Computed values

* Na2SnBi5 (space group I4/mmm): DFT-PBEsol E_f -0.14 eV/atom
* aluminum antimonide (AlSb) (space group Cmcm), (1 0 0) slab, 8.2 Å film: PBE+D4+SOC (remark: doubtful: it includes the strain energy of another functional's geometry) γ_surf 0.80 J m⁻²
* GeSi4 (space group C2/m): HSE06@PBE computed Eg 1.14 eV [measured: Si0.8Ge0.2 (alloy, amorphous): optical gap = 1.62 eV (film, hydrogenated (a-Si1-xGex:H), glow discharge)]
* vanadyl arsenate (VAsO5) (space group Pmn2_1), As-site Mo (Mo_As), 1 in 4: PBE+D3(BJ) total spin magnetic moment of the cell 1.001 μB, maximum local spin moment 0.578 μB
* hexagonal GST124 (space group R-3m), 2D slab, 1 layer: DFT-HSE06 computed Eg 1.03 eV
* Co4SiGe3 (space group Cm): SevenNet-l3i5 (machine-learned potential) frequency of the lowest Γ-point optical mode (negative values denote imaginary frequencies) 105.0 cm-1
* FeB-type TiSi (space group Pnma), Nb substituting for Ti, 25% Nb: DFT-PBE unit-cell parameter a 6.534 angstrom, b-axis length 3.668 angstrom, lattice parameter c 5.027 angstrom, doped-site bond distance d_avg, averaged over the 7 nearest neighbours 2.655 angstrom, per-atom volume change ΔV/V0 0.907 %
* antifluorite sodium selenide, (1 1 0) slab, 9.7 Å film: DFT-PBEsol (remark: doubtful: it includes the strain energy of another functional's geometry) γ_surf 0.36 J m⁻²